Calculated properties

With r²SCAN+U, we obtain for NiCdO2 (space group R-3m, no. 166) an electron effective mass of 0.23 mₑ.
Calculations on TaZrCuS5 (space group P21/m, no. 11) with r²SCAN+rVV10 yield an electron effective mass of 0.61 mₑ.
Calculations on CdYCsSe3 (space group Cmcm, no. 63) with r²SCAN+rVV10 yield an electron effective mass of 0.60 mₑ.
Calculations on ordered InGe0.5Si0.5O3 (space group P-31c, no. 163) with r²SCAN yield an electron effective mass of 0.31 mₑ.
With r²SCAN, we obtain for Pb2InTaO6 (space group R3) an electron effective mass of 0.40 mₑ.
With r²SCAN, we obtain for ordered Ba0.5Sr0.5O (space group R-3m, no. 166) an electron effective mass of 0.66 mₑ.
With r²SCAN, we obtain for SnHfSr2O6 (space group R-3, no. 148) an electron effective mass of 0.41 mₑ.
With r²SCAN, we obtain for Ga4SrO7 (space group C2/c, no. 15) an electron effective mass of 0.38 mₑ.
With r²SCAN+rVV10, we obtain for Ga2OSe2 (space group Cm, no. 8) an electron effective mass of 0.18 mₑ.
With r²SCAN, we obtain for ThYS4Br (space group Pmm2, no. 25) an electron effective mass of 0.72 mₑ.
Calculations on TaBiSrBaO6 (space group P21, no. 4) with r²SCAN yield an electron effective mass of 0.90 mₑ.
With r²SCAN+D4, we obtain for ordered CuI0.5Br0.5 (space group P3m1, no. 156) an electron effective mass of 0.29 mₑ.
With r²SCAN, we obtain for thiogallate-type cadmium thioaluminate an electron effective mass of 0.30 mₑ.
With r²SCAN, we obtain for NaGeSbO5 (space group C2/c, no. 15) an electron effective mass of 0.38 mₑ.
Calculations on tetragonal AuCsI3 (space group I4/mmm, no. 139) with r²SCAN yield an electron effective mass of 0.28 mₑ.
With r²SCAN, we obtain for NaCuO2 (sodium cuprate(III)) (space group C2/m, no. 12) an electron effective mass of 0.92 mₑ.